{"compound": "CS2", "space_group": "P4_2/mnm, tetragonal", "system": "at 2 GPa", "method": "r²SCAN+D3(BJ)", "lowest zone-center optical phonon frequency (negative if imaginary) [cm⁻¹]": 80.09}
{"compound": "PbSn4HgSe6", "space_group": "P2/m, monoclinic", "method": "v2-sregTM", "DOS within ~0.4 eV of EF [states/eV per atom]": 0.230}
{"compound": "CsHg2InTe4", "space_group": "I222, orthorhombic", "method": "r²SCAN+D3(BJ)", "remark": "doubtful: it includes the strain energy of another functional's geometry", "formation energy [eV per atom]": -0.53}
{"compound": "C4H9NO4Se", "space_group": "Pc, monoclinic", "system": "at 2 GPa", "method": "rVV10", "mean atomic volume [Å³ per atom]": 9.0}
{"compound": "SrLaAg2Si2", "space_group": "Pmma, orthorhombic", "method": "r2SCAN meta-GGA", "formation energy [eV per atom]": -0.50}
{"compound": "Cs4Ag2AsBi", "space_group": "Amm2, orthorhombic", "method": "GGA-PBEsol", "CBM effective mass [m_0]": 0.27}
{"compound": "Pb2Cd2S3Te", "space_group": "Amm2, orthorhombic", "method": "HSE06 hybrid DFT", "CBM effective mass [m_0]": 0.41}
{"compound": "NaClF6", "space_group": "R-3m, rhombohedral", "method": "GGA-PBEsol", "lowest zone-center optical phonon frequency (negative if imaginary) [cm⁻¹]": -104.8}
{"compound": "Ag5PdAl9", "space_group": "R3, rhombohedral", "system": "+2.4% biaxial strain in the (10-10) plane", "method": "PET-OMat-S (machine-learned potential)", "mean atomic volume [Å³ per atom]": 18.2}
{"compound": "Au7Ni2", "space_group": "P-31m, trigonal", "method": "EAM (force field)", "mean atomic volume [Å³ per atom]": 15.8}
{"compound": "In6AsSb5", "space_group": "Pmm2, orthorhombic", "method": "GGA-PBEsol", "formation energy [eV per atom]": -0.08}
{"compound": "Ti8LiPdZn2", "space_group": "I4/mmm, tetragonal", "method": "PET-OMAD-S (machine-learned potential)", "C44 [GPa]": 75.36, "Poisson's ratio (Voigt–Reuss–Hill average)": 0.351, "polycrystalline longitudinal elastic wave velocity vl [km s⁻¹]": 5.276, "shear sound speed (polycrystalline) [km s⁻¹]": 2.527, "Debye temperature from elastic constants [K]": 338.2}
{"compound": "Ru2Pt3Ag3", "space_group": "Pmm2", "method": "GGA-PBEsol", "DOS within ~0.2 eV of EF [states/eV per atom]": 1.282, "spin polarization P close to the Fermi level [%]": -14.09, "largest atomic spin magnetic moment [μ_B]": 1.111}
{"compound": "Sc2SiSe", "space_group": "R-3m, rhombohedral", "system": "+3% uniaxial strain along [11-20]", "method": "r2SCAN meta-GGA", "unit cell dimension c [Å]": 19.20, "D_calc [g/cm³]": 3.893, "mean NN distance [Å]": 2.714, "minimum first-shell distance around Sc [Å]": 2.690, "distance from Sc to its farthest first-shell neighbor [Å]": 2.830, "⟨ε⊥⟩ [%]": -0.781}
{"compound": "FePtAl", "space_group": "P63/mmc", "method": "GGA-PBEsol", "C13 [GPa]": 91.51, "C33 [GPa]": 312.7, "C44 [GPa]": 13.01, "largest atomic spin magnetic moment [μ_B]": 2.587, "Poisson's ratio (Voigt–Reuss–Hill average)": 0.401}
{"compound": "NbV2C2", "space_group": "R-3m, rhombohedral", "method": "PET-OMAD-S (machine-learned potential)", "remark": "without LO-TO splitting", "highest phonon wavenumber at q = 0 (without LO–TO splitting) [cm⁻¹]": 640}